Computed values

* CuAu-ordered Ga2SbAs (P-4m2, No. 115): PET-OMat-S (machine-learned potential) shear modulus (Hill average) 33.10 GPa, Young's modulus (Hill average) 81.70 GPa, energy of mixing from GaSb and GaAs in the F-43m structure 26.77 meV/atom, Poisson's ratio (Hill average) 0.234, longitudinal speed of sound in a polycrystal 4.285 km/s, transverse speed of sound in a polycrystal 2.525 km/s
* Sb2STe2 (C2/m): DFT (PBE) shear modulus (Hill average) 10.07 GPa, Young's modulus (Hill average) 24.47 GPa
* NiIr2RuSi8 (Pmmm, No. 47): PET-OMat-S (machine-learned potential) shear modulus (Hill average) 37.18 GPa, Young's modulus (Hill average) 104.0 GPa, highest zone-centre vibration of the computed cell 373.7 cm⁻¹
* PbSn2O4 (P4_2/mbc, No. 135): DFT (PBEsol) shear modulus (Hill average) 13.62 GPa, Young's modulus (Hill average) 37.26 GPa, elastic constant C11 50.06 GPa, elastic constant C12 46.66 GPa, elastic constant C13 31.79 GPa, elastic constant C33 116.2 GPa
* Pd3CuZr3Si2 (P-62m, No. 189): SevenNet-l3i5 (machine-learned potential) shear modulus (Hill average) 43.18 GPa, Young's modulus (Hill average) 118.1 GPa, elastic constant C11 192.8 GPa, elastic constant C12 113.1 GPa, elastic constant C13 134.0 GPa, elastic constant C33 195.9 GPa
* Sn2PbBaO6 (Fm-3m, No. 225): MACE-MPA-0 (machine-learned potential) shear modulus (Hill average) 79.34 GPa, Young's modulus (Hill average) 197.0 GPa, highest zone-centre vibration of the computed cell 690.5 cm⁻¹
* MgZn4Se3Te2 (Cm): PET-OMAD-S (machine-learned potential) shear modulus (Hill average) 22.12 GPa, Young's modulus (Hill average) 58.15 GPa, Poisson's ratio (Hill average) 0.315
* zincblende gallium phosphide: MACE-MPA-0 (machine-learned potential) shear modulus (Hill average) 41.22 GPa, Young's modulus (Hill average) 105.6 GPa, elastic constant C11 120.6 GPa, elastic constant C12 59.99 GPa, elastic constant C44 50.64 GPa, Poisson's ratio (Hill average) 0.281 [experiment: shear modulus = 58 GPa (zincblende, isotropic polycrystal average), Young's modulus = 140 GPa, C11 = 140.5 GPa (zinc blende, 300 K), C12 = 62.53 GPa (single crystal, 300 K), C44 = 71.6 GPa (293 K), Poisson's ratio = 0.31 (single crystal)]
* Cd4ZnSe5 (Cm): Stillinger-Weber (force field) shear modulus (Hill average) 30.96 GPa, Young's modulus (Hill average) 78.46 GPa, highest zone-centre vibration of the computed cell 304.8 cm⁻¹, Poisson's ratio (Hill average) 0.267, longitudinal speed of sound in a polycrystal 4.143 km/s, transverse speed of sound in a polycrystal 2.336 km/s
* Si2SnGe (P-4m2, No. 115): rev-vdW-DF2 shear modulus (Hill average) 43.71 GPa, Young's modulus (Hill average) 106.0 GPa, Poisson's ratio (Hill average) 0.212, longitudinal speed of sound in a polycrystal 5.402 km/s, transverse speed of sound in a polycrystal 3.264 km/s, elastic Debye temperature 367.2 K
* SnPtS2Se2 (C2/m): PET-OMat-S+D3(BJ) (machine-learned potential) shear modulus (Hill average) 22.38 GPa, Young's modulus (Hill average) 56.38 GPa, Poisson's ratio (Hill average) 0.260
* Zn3MgCoO5 (Imm2, No. 44): MACE-MPA-0 (machine-learned potential) shear modulus (Hill average) 62.62 GPa, Young's modulus (Hill average) 166.3 GPa, highest zone-centre vibration of the computed cell 473.3 cm⁻¹, energy of mixing from CoZn4O5 and CoMg4O5 in the Immm structure -1.935 meV/atom
* Pb2SSe (Pmn2_1, No. 31): PET-OMAD-S (machine-learned potential) (remark: doubtful) shear modulus (Hill average) 23.23 GPa, Young's modulus (Hill average) 60.35 GPa, Poisson's ratio (Hill average) 0.299, longitudinal speed of sound in a polycrystal 3.173 km/s, transverse speed of sound in a polycrystal 1.699 km/s, elastic Debye temperature 188.1 K
* MoHfN2 (P-6m2, No. 187): SevenNet-l3i5 (machine-learned potential) shear modulus (Hill average) 100.8 GPa, Young's modulus (Hill average) 273.1 GPa, elastic constant C11 435.8 GPa, elastic constant C12 243.1 GPa, elastic constant C13 234.6 GPa, elastic constant C33 542.0 GPa
* Ga2InSb3 (I-4m2, No. 119): DFT (PBEsol) shear modulus (Hill average) 25.85 GPa, Young's modulus (Hill average) 65.77 GPa, elastic constant C11 86.06 GPa, elastic constant C12 21.89 GPa, elastic constant C13 36.11 GPa, elastic constant C33 73.19 GPa
* GeBi2I2 (R-3m, No. 166): DFT-LDA shear modulus (Hill average) 16.20 GPa, Young's modulus (Hill average) 41.11 GPa, elastic constant C11 68.21 GPa, elastic constant C12 20.48 GPa, elastic constant C13 15.90 GPa, elastic constant C33 38.09 GPa
* NiFe4 (C2/m, No. 12): MACE-MPA-0 (machine-learned potential) shear modulus (Hill average) 75.93 GPa, Young's modulus (Hill average) 200.0 GPa
* PbSnS2 (P4/mmm, No. 123): DFT (PBEsol) shear modulus (Hill average) 32.42 GPa, Young's modulus (Hill average) 82.77 GPa, energy of mixing from PbS and SnS in the Fm-3m structure 8.006 meV/atom, Poisson's ratio (Hill average) 0.277, longitudinal speed of sound in a polycrystal 3.994 km/s, transverse speed of sound in a polycrystal 2.220 km/s
* FeCuSrO3 (Amm2, No. 38): MACE-MPA-0 (machine-learned potential) shear modulus (Hill average) 29.88 GPa, Young's modulus (Hill average) 80.09 GPa
* Zn2Cd2SeS3 (Fmm2, No. 42): PET-OMat-S+D3(BJ) (machine-learned potential) shear modulus (Hill average) 22.58 GPa, Young's modulus (Hill average) 60.58 GPa, highest zone-centre vibration of the computed cell 306.3 cm⁻¹, energy of mixing from CdZnS2 and CdZnSe2 in the P-4m2 structure 3.481 meV/atom
* Ta2NbV3N6 (P31m): PET-MAD-S 1.6 (machine-learned potential) shear modulus (Hill average) 45.92 GPa, Young's modulus (Hill average) 129.4 GPa, highest zone-centre vibration of the computed cell 634.8 cm⁻¹, energy of mixing from NbVN2 and TaVN2 in the P3m1 structure -3.090 meV/atom
* Al4As3P (P-43m, No. 215): GFN1-xTB (tight binding) shear modulus (Hill average) 30.42 GPa, Young's modulus (Hill average) 79.49 GPa, highest zone-centre vibration of the computed cell 386.2 cm⁻¹, energy of mixing from AlP and AlAs in the F-43m structure -20.06 meV/atom, Poisson's ratio (Hill average) 0.306, Vickers hardness (empirical estimate) 4.594 GPa
* GaIn3Sb2P2 (Cmm2, No. 35): r2SCAN meta-GGA shear modulus (Hill average) 29.70 GPa, Young's modulus (Hill average) 75.77 GPa, highest zone-centre vibration of the computed cell 297.6 cm⁻¹, energy of mixing from In3GaP4 and In3GaSb4 in the P-43m structure 58.88 meV/atom, Poisson's ratio (Hill average) 0.276, Vickers hardness (empirical estimate) 4.484 GPa
* In6AgNi5 (Pmmm, No. 47): MACE-MPA-0 (machine-learned potential) shear modulus (Hill average) 40.93 GPa, Young's modulus (Hill average) 106.0 GPa, Poisson's ratio (Hill average) 0.295